DFT results

orthorhombic Mn₂(PO₄)Cl (Pna2₁) by r2SCAN+U → percent change in lattice parameter a per 1% change in volume 0.26, percentage b-axis strain at 1% volumetric strain 0.39, percent c-axis strain at 1% volumetric strain 0.36